With optB88-vdW//r2SCAN+rVV10, we obtain for methoxo(methyl)bis(methylcyclopentadienyl)hafnium adsorbed on a full inhibitor layer of acetic acid (bound by AcOH + OH* → C2H3O2* + H2O; 3.4 per nm²), less one molecule per cell, on amorphous SiO2 with 4.1 OH per 100 Å² of surface (simulation cell cross-section 1.45 nm²) (remark: not checked against measurements; one patch of a glass that a learned potential made; the slab has a lower form) a molecular adsorption energy (negative if bound) of -1.34 eV.
With RPBE//rev-vdW-DF2, we obtain for the surface reaction Rh(acac)3(ads) → Rh(acac)2(ads) + acac(ads) on Rh(111) at an initial O coverage of 5.1 nm⁻² (1.57 nm² cell, acac: acetylacetonate) (remark: DFT didn't follow the whole path; the clean surface's value is doubtful) an energy of the transition state less that on the clean surface, both relative to the gas of 1.34 eV.